Calculated properties

r2SCAN+rVV10 gives ordered BaGe0.5Si0.5 (Amm2) a mean energy of a set of vacancies of 1.35 eV. DFT (r2SCAN) predicts that Al2Ir2FeTa (P-3m1) has a mean energy of a set of vacancies of 0.82 eV. DFT-PBEsol gives Ga3CuNd2 (Imm2) a mean energy of a set of vacancies of 1.82 eV. DFT (r2SCAN) predicts that Al3Ti4Si (Pmma) has a mean energy of a set of vacancies of 1.33 eV.